We ran DFT-r2SCAN on KTl2TaO4 (space group Cm) and found that its a-axis length is 10.53 Å, its b lattice parameter is 6.361 Å, its unit-cell parameter c is 5.944 Å, its crystallographic density Dx is 6.767 g/cm^3, its average nearest-neighbour interatomic distance is 2.102 Å and its angle β between the conventional lattice vectors a and c is 121.4 °.

We ran DFT-HSE06 on SrCaMgPAs (space group Cmc2₁) and found that its a-axis length is 4.310 Å, its b lattice parameter is 16.63 Å, its unit-cell parameter c is 7.258 Å, its crystallographic density Dx is 3.293 g/cm^3, its average nearest-neighbour interatomic distance is 2.758 Å and its shortest Sr–neighbor distance in the first coordination shell is 3.080 Å.

We ran DFT-HSE06 on LiAgAl₂Se₄ (space group I-4) and found that its a-axis length is 5.944 Å, its unit-cell parameter c is 10.87 Å, its crystallographic density Dx is 4.192 g/cm^3 and its average nearest-neighbour interatomic distance is 2.452 Å.

We ran DFT-PBEsol on ordered Cs₀.₂K₀.₄Na₀.₄H (space group C2/m) and found that its a-axis length is 12.73 Å, its b lattice parameter is 3.688 Å, its unit-cell parameter c is 9.983 Å, its crystallographic density Dx is 2.061 g/cm^3, its average nearest-neighbour interatomic distance is 2.552 Å and its angle β between the conventional lattice vectors a and c is 115.7 °.

We ran DFT-r2SCAN on Zr₂GaC (space group R-3m) and found that its a-axis length is 3.331 Å, its unit-cell parameter c is 21.05 Å, its crystallographic density Dx is 6.505 g/cm^3 and its average nearest-neighbour interatomic distance is 2.467 Å.

When HfO2 (space group Pca21) (at 10 GPa) is calculated with DFT-r2SCAN, the a-axis length is 5.158 Å, the b lattice parameter is 4.947 Å, the unit-cell parameter c is 4.961 Å, the crystallographic density Dx is 11.04 g/cm^3, the average nearest-neighbour interatomic distance is 2.034 Å and the shortest Hf–neighbor distance in the first coordination shell is 2.007 Å. In the lab, HfO2 (phase not stated) at ambient pressure shows a density of 10.108 g/cm³ (X-ray diffraction).

When rock-salt titanium nitride (space group Fm-3m) is calculated with DFT-r2SCAN, the a-axis length is 4.233 Å, the crystallographic density Dx is 5.420 g/cm^3, the average nearest-neighbour interatomic distance is 2.116 Å and the shortest interatomic distance involving Ti is 2.116 Å. In experiments on TiN (Fm-3m), a = 4.23 Å and the density is 5.44 g/cm³ (NaCl type).

We ran DFT-r2SCAN on RhPdZnAl (space group P4mm) (at a pressure of 3 GPa) and found that its a-axis length is 3.006 Å, its unit-cell parameter c is 5.925 Å, its crystallographic density Dx is 9.360 g/cm^3, its average nearest-neighbour interatomic distance is 2.569 Å, its shortest Zn–neighbor distance in the first coordination shell is 2.597 Å and its longest center-to-vertex distance in the Zn coordination polyhedron is 3.053 Å.

We ran DFT-r2SCAN on magnesium cyanamide (space group P6₃/mmc) (at a pressure of 3 GPa) and found that its a-axis length is 3.212 Å, its unit-cell parameter c is 9.393 Å, its crystallographic density Dx is 2.545 g/cm^3, its average nearest-neighbour interatomic distance is 1.460 Å, its shortest N–neighbor distance in the first coordination shell is 1.223 Å and its longest center-to-vertex distance in the N coordination polyhedron is 1.223 Å.

When Cd₂ZnSeTe₂ (space group Imm2) is calculated with DFT-r2SCAN, the a-axis length is 4.409 Å, the b lattice parameter is 4.444 Å, the unit-cell parameter c is 18.83 Å, the crystallographic density Dx is 5.621 g/cm^3 and the average nearest-neighbour interatomic distance is 2.671 Å.

We ran DFT-HSE06 on CaAg₂SiSe₄ (space group I222) and found that its a-axis length is 7.038 Å, its b lattice parameter is 7.352 Å, its unit-cell parameter c is 7.710 Å, its crystallographic density Dx is 4.992 g/cm^3, its average nearest-neighbour interatomic distance is 2.448 Å and its average distance between each Se atom and its closest neighbour is 2.281 Å.

We ran DFT-r2SCAN on MgV₂S₆ (space group C2/m) and found that its a-axis length is 11.80 Å, its b lattice parameter is 4.194 Å, its unit-cell parameter c is 8.521 Å, its crystallographic density Dx is 2.549 g/cm^3, its average nearest-neighbour interatomic distance is 2.193 Å and its angle β between the conventional lattice vectors a and c is 100.2 °.

We ran DFT-r2SCAN on wurtzite ZnS (space group P63mc) (at 6 GPa) and found that its a-axis length is 3.719 Å, its unit-cell parameter c is 6.123 Å, its crystallographic density Dx is 4.413 g/cm^3, its average nearest-neighbour interatomic distance is 2.283 Å, its shortest S–neighbor distance in the first coordination shell is 2.283 Å and its longest center-to-vertex distance in the S coordination polyhedron is 2.284 Å. Experiment gives ZnS (2H wurtzite, P63mc) at ambient pressure a = 3.823, c = 6.256 Å (pure end member of linear composition fit). Experiment gives ZnS (wurtzite 2H, P63mc) at ambient pressure a density of 4.084 g/cm³ (X-ray density).

We ran DFT-r2SCAN on Rb2PdS2 (space group Immm) (-0.5% uniaxial strain along [100]) and found that its a-axis length is 3.634 Å, its b lattice parameter is 7.381 Å, its unit-cell parameter c is 9.853 Å, its crystallographic density Dx is 4.291 g/cm^3, its average nearest-neighbour interatomic distance is 2.784 Å and its shortest S–neighbor distance in the first coordination shell is 2.386 Å.

When SrAlInSnO6 (space group R3) (-2% biaxial strain in the (11-20) plane) is calculated with DFT-r2SCAN, the a-axis length is 5.247 Å, the unit-cell parameter c is 17.36 Å, the crystallographic density Dx is 5.266 g/cm^3, the average nearest-neighbour interatomic distance is 2.018 Å, the shortest In–neighbor distance in the first coordination shell is 2.077 Å and the longest center-to-vertex distance in the In coordination polyhedron is 2.313 Å.

When YIn₂Al (space group P4/mmm) is calculated with DFT-r2SCAN, the a-axis length is 4.478 Å, the unit-cell parameter c is 4.543 Å, the crystallographic density Dx is 6.298 g/cm^3 and the average nearest-neighbour interatomic distance is 3.166 Å.